Computed values

r2SCAN+rVV10 predicts that a neutral Ca atom on Ga's site in H-covered GaN(0001) (H on three top atoms in four, 1.05 nm² cell) (remark: this method missed its lab check; includes a rearrangement of the surface; may include the trapping of the dopant's carrier; other bonds change too; the polar slab has an unscreened field) has a ΔE(5 → 1, covered site) for segregation between atomic layers (negative if favourable) of -1.93 eV.